DFT results

PBEsol predicts that hexagonal Mg2Y3Sr (P6/mmm, hexagonal) has a total magnetic moment per atom of 0.00 μ_B/atom. r²SCAN predicts that orthorhombic SnNi2La2 (Cmmm, orthorhombic) has a total magnetic moment per atom of 0.00 μ_B/atom. r²SCAN gives cubic WSc2N4 (Fd-3m, cubic) a total magnetic moment per atom of 0.00 μ_B/atom. r²SCAN predicts that SrNiSb (I41md) has a total magnetic moment per atom of 0.00 μ_B/atom. r²SCAN predicts that Hf2Se (R3m) has a total magnetic moment per atom of 0.00 μ_B/atom. HSE06 predicts that tetragonal CdLi2SiTe4 (I-42m, tetragonal) has a total magnetic moment per atom of 0.00 μ_B/atom. r2SCAN+D4 predicts that Si2Se3Cl2 (Imm2) has a total magnetic moment per atom of 0.00 μ_B/atom. r2SCAN+rVV10 gives orthorhombic V2BaTl4O8 (Cmc21, orthorhombic) a total magnetic moment per atom of 0.00 μ_B/atom. r²SCAN predicts that YNiC (P4/mmm) has a total magnetic moment per atom of 0.00 μ_B/atom. r2SCAN+rVV10 gives tetragonal InLiGeS4 (I-4, tetragonal) a total magnetic moment per atom of 0.00 μ_B/atom. rev-vdW-DF2 gives trigonal HfSeS (P3m1, trigonal) a total magnetic moment per atom of 0.00 μ_B/atom. r²SCAN gives SrBeSiO4 (I-4) a total magnetic moment per atom of 0.00 μ_B/atom. r2SCAN+rVV10 gives cubic RhMg2H6 (Fm-3m, cubic) a total magnetic moment per atom of 0.00 μ_B/atom. r²SCAN predicts that tetragonal NbSrKO4 (P4/nmm, tetragonal) has a total magnetic moment per atom of 0.00 μ_B/atom. PBE gives Sc3H2CO (R3m) a total magnetic moment per atom of 0.00 μ_B/atom. r2SCAN+rVV10 predicts that tetragonal Pb2RbCl5 (I4/mcm, tetragonal) has a total magnetic moment per atom of 0.00 μ_B/atom. r²SCAN gives CdZn3S4 (P-43m) a total magnetic moment per atom of 0.00 μ_B/atom. r²SCAN gives CsBiBr2F2 (P4/mmm) a total magnetic moment per atom of 0.00 μ_B/atom. r²SCAN gives orthorhombic tungsten(IV) oxide (Pbcn, orthorhombic) a total magnetic moment per atom of 0.00 μ_B/atom. r²SCAN gives GdFeO3-type RhBiO3 a total magnetic moment per atom of 0.00 μ_B/atom. r²SCAN predicts that monoclinic HgMnSrP2 (P21/m, monoclinic) has a total magnetic moment per atom of 0.00 μ_B/atom. r²SCAN gives monoclinic BPO3F2 (Cc, monoclinic) a total magnetic moment per atom of 0.00 μ_B/atom. r²SCAN gives garnet-type Ga3Sc2Pr3O12 (remark: 4f moments left out) a total magnetic moment per atom of 0.00 μ_B/atom. r²SCAN predicts that cubic IrCaH3 (Pm-3m, cubic) has a total magnetic moment per atom of 0.00 μ_B/atom. r²SCAN gives Ca5Ga2As6 (Pbam) a total magnetic moment per atom of 0.00 μ_B/atom. r²SCAN gives Mg3TeO6 (R3) a total magnetic moment per atom of 0.00 μ_B/atom. r²SCAN predicts that tetragonal In2Mg (I4/mmm, tetragonal) has a total magnetic moment per atom of 0.00 μ_B/atom. r²SCAN gives monoclinic Rb3BN2 (C2/c, monoclinic) a total magnetic moment per atom of 0.00 μ_B/atom. r²SCAN gives orthorhombic lead zirconium oxide (Amm2, orthorhombic) a total magnetic moment per atom of 0.00 μ_B/atom. r²SCAN gives triclinic Mo3O9·H2O (P1, triclinic) a total magnetic moment per atom of 0.00 μ_B/atom. r²SCAN predicts that monoclinic barium chlorite (C2, monoclinic) has a total magnetic moment per atom of 0.00 μ_B/atom. PBEsol predicts that Na2BaTiS4 (I-42d) has a total magnetic moment per atom of 0.00 μ_B/atom.